Calculated properties

Compound	Symmetry	Case	Method	Remark	ΔE_sub [eV]
GaSn2Sb	I-42d	In substituting for Ga, 1 in 8	r2SCAN	-	0.2
MgPt₂SrTi	I4̄m2	cadmium atom occupying a magnesium lattice site, on 1 of 5 sublattice sites	optB88-vdW	doubtful: it includes the strain energy of another functional's geometry	0.7
In₃Pd₁₂Sn	P4/mmm	gallium atom occupying an indium lattice site (site 1 of 2), on 1 of 6 sublattice sites	PET-MAD-S 1.6 (machine-learned potential)	-	0.1
SnGe4	Cm	In substituting for Sn (site 1 of 2), 1 in 6	PET-OMAD-S (machine-learned potential)	-	0.3
CaF₈HfLi₂	I4̄	chlorine atom occupying a fluorine lattice site (next to 1 Hf and 1 Li), on 1 of 32 sublattice sites	r2SCAN	doubtful: the cell isn't fully relaxed	3.2
D03 Fe3Ga	Fm-3m	Mg substituting for Fe (next to 8 Fe), 1 in 24	r2SCAN	-	1.3
Ge₄Pd₂Sc₃	C2/m	aluminum atom occupying a germanium lattice site (9-fold site), on 1 of 12 sublattice sites	PBEsol	-	0.4
trinickel silicide (Ni₃Si)	Pm3̄m	lead atom occupying a silicon lattice site, on 1 of 8 sublattice sites	PBEsol	-	3.2